First-principles data

[PBEsol with a finer k-mesh on r2SCAN+rVV10 geometries] Al(111)/wz-AlN(0001)/Al(111) heterostructure under short-circuit conditions, 8 cation planes thick, fcc Al strained to fit the film, abrupt single-domain model, polarized from bottom to top, with one N vacancy in the layer of cation plane 5 from the bottom, one per 58 Å², neutral cell (remark: not checked against measurements; an electrode reconstructed): defect formation energy of the vacancy (chemical potential from N₂ at 0 K, no correction applied) = 5.27 eV
[spin-polarized r2SCAN+rVV10 on geometries relaxed without spin] Pt(111)/wz-Al₀.₆₇Sc₀.₃₃N(0001)/Pt(111) heterostructure under short-circuit conditions, 8 cation planes thick, ordered alloy with zigzag chains of the rarer cation, fcc Pt strained to fit the film, abrupt single-domain model, polarized from bottom to top, with one N vacancy in the outermost layer at the bottom interface, one per 55 Å², neutral cell (remark: not checked against measurements): defect formation energy of the vacancy (chemical potential from N₂ at 0 K, no correction applied) = 1.20 eV